compound; symmetry; system; theory; result
YFePd6; P4/mmm; neutral Y vacancy (V(Y)), 32-atom host supercell; r²SCAN; "density of states within about 0.4 eV of the Fermi level 0.732 states/eV per atom; spin polarisation near the Fermi level -26.50 %; net spin moment of the cell 18.61 μB; largest spin moment on one atom 3.647 μB"
Ta3MoC2; P3m1; N atom occupying a C lattice site (N(C)) (next to 3 Mo and 3 Ta), 1 in every 8 substituted; rev-vdW-DF2; density of states within about 0.4 eV of the Fermi level 0.365 states/eV per atom
TiBr2I; Ama2; neutral Ti vacancy (V(Ti)), 32-atom host supercell; r2SCAN+D3(BJ); "density of states within about 0.4 eV of the Fermi level 0.373 states/eV per atom; spin polarisation near the Fermi level 14.96 %; largest spin moment on one atom 0.473 μB"
La2MnPt9; P4/mmm; neutral Mn-on-Pt antisite (site 1 of 4), 24-atom cell; TM; "density of states within about 0.4 eV of the Fermi level 0.585 states/eV per atom; spin polarisation near the Fermi level 18.25 %; net spin moment of the cell 13.53 μB; largest spin moment on one atom 3.905 μB"
BaYPt2P2; P-3m1; -; HSE06; density of states within about 0.4 eV of the Fermi level 0.225 states/eV per atom
ZnAl5S8; I-4m2; neutral Al vacancy (V(Al)) (4-fold site), 28-atom host supercell; r²SCAN; density of states within about 0.4 eV of the Fermi level 0.211 states/eV per atom
Y2Ge2Bi; P4/mbm; -; r²SCAN; density of states within about 0.4 eV of the Fermi level 0.507 states/eV per atom
MgLaSc2Pd4; R-3m; -; r2SCAN+SOC; density of states within about 0.4 eV of the Fermi level 0.612 states/eV per atom
RuCu3O6; R-3; Co atom occupying a Ru lattice site (Co(Ru)) (site 2 of 2), 1 in every 4 substituted; PBEsol; "density of states within about 0.4 eV of the Fermi level 0.676 states/eV per atom; spin polarisation near the Fermi level 1.85 %; net spin moment of the cell 0.795 μB; largest spin moment on one atom 0.381 μB"
NiBiSe; P213; neutral Bi-on-Ni antisite, 24-atom cell; OFR2; density of states within about 0.4 eV of the Fermi level 0.442 states/eV per atom
In2HgTe2; P-1; neutral Te vacancy (V(Te)) (6-fold site), 30-atom host supercell; SOGGA; density of states within about 0.4 eV of the Fermi level 0.366 states/eV per atom
BaTiPt; P4/nmm; -; PBEsol; density of states within about 0.4 eV of the Fermi level 1.081 states/eV per atom
Mn4Al4SiGe3; I4mm; -; PBEsol; "density of states within about 0.4 eV of the Fermi level 0.540 states/eV per atom; spin polarisation near the Fermi level -41.96 %; largest spin moment on one atom 1.675 μB; energy of mixing from MnAlGe and MnAlSi in the P4/nmm structure 1.369 meV/atom"
Ca2Ni4CuGe3; P-4m2; -; PBEsol; density of states within about 0.4 eV of the Fermi level 0.640 states/eV per atom
NbCo4Al; F-43m; -; HSE06; "density of states within about 0.4 eV of the Fermi level 0.254 states/eV per atom; spin polarisation near the Fermi level -28.15 %; largest spin moment on one atom 1.972 μB"
Ba6RuPtPd8Au8; P2; -; r2SCAN+rVV10; "density of states within about 0.4 eV of the Fermi level 0.387 states/eV per atom; energy of mixing from Ba3PtPd4Au4 and Ba3RuPd4Au4 in the P2 structure -6.273 meV/atom"
Pt3NiAl5; P3m1; Pb atom occupying an Al lattice site (Pb(Al)) (site 4 of 5), 1 in every 20 substituted; r²SCAN; density of states within about 0.4 eV of the Fermi level 0.501 states/eV per atom
rock salt ScSe; Fm-3m; Te atom occupying a Se lattice site (Te(Se)), 1 in every 16 substituted; r²SCAN; density of states within about 0.4 eV of the Fermi level 0.628 states/eV per atom
CaYRhPd; F-43m; Li atom occupying a Pd lattice site (Li(Pd)), 1 in every 8 substituted; HSE06; density of states within about 0.4 eV of the Fermi level 0.362 states/eV per atom
LaScAl2; P4/mmm; Zn substituting for Al, 12.5% Zn; PBEsol; density of states within about 0.4 eV of the Fermi level 0.620 states/eV per atom
NbPd6Cu; P4/mmm; neutral antisite Cu on the Pd sublattice (Cu(Pd)) (next to 4 Cu and 8 Pd), 32-atom host supercell; HSE06; density of states within about 0.4 eV of the Fermi level 0.425 states/eV per atom
ZrScCo4Al2; P4/mmm; -; HSE12s; "density of states within about 0.4 eV of the Fermi level 0.369 states/eV per atom; spin polarisation near the Fermi level -19.73 %; largest spin moment on one atom 1.882 μB"
TiPtAuCu; I-4m2; -; HSE06; density of states within about 0.4 eV of the Fermi level 0.431 states/eV per atom
Cs2AgPbCl6; I4/m; S atom occupying a Cl lattice site (S(Cl)) (site 1 of 2), 1 in every 18 substituted; r²SCAN; density of states within about 0.4 eV of the Fermi level 0.282 states/eV per atom